Computed values

1. monoclinic hafnium(IV) oxide, Ir_i, spin state with total moment 1 μB for defect charge +2 and 0 μB for defect charge +1: hybrid DFT (HSE06) (remark: such energies were too low in their lab check) vertical optical emission energy, conduction band to defect, charge +2 before capture 2.40 eV, vertical electron photoionization energy of the defect in charge state +1 4.31 eV
2. α-quartz silicon(IV) oxide, C_i, spin state with total moment 1 μB for defect charge +1 and 0 μB for defect charge 0: DD-r²SCAN (remark: one charge is never the lowest (negative U); the same atoms are lower as another defect; such values missed their lab check) vertical optical emission energy, conduction band to defect, charge +1 before capture 4.93 eV, vertical electron photoionization energy of the defect in charge state 0 7.61 eV, vertical optical emission energy, defect to valence band, charge 0 before capture 2.97 eV, vertical valence-band-to-defect transition energy, initial charge +1 5.65 eV